| Compound | System | Method | Remark | Core-level Mo 3d5/2 binding energy (from the Fermi level, calibrated to one measured line) [eV] | Core-level Mo 3d5/2 binding-energy shift (relative to the substrate's own line) [eV] |
|---|---|---|---|---|---|
| bare Mo(110) surface | surface Mo atom (bonded to 10 Mo, and to F of the adsorbate; 0.1 Å above the adsorbate-free surface's top heavy atom) beside intact adsorbed CH3F, areal coverage of 0.89 per square nanometer | PBEsol ΔSCF on r2SCAN+rVV10 geometries | its lab check passed, but had no case like this | 227.82 | -0.08 |